According to PBE+D3(BJ), zinc blende CuCl (+1.5% biaxial strain parallel to (110)) has a lowest optical phonon at the zone centre (negative if imaginary) of 147.1 cm⁻¹. At the PBEsol level, Co2ZnAs [Fm-3m] shows a lowest optical phonon at the zone centre (negative if imaginary) of 179.9 cm⁻¹.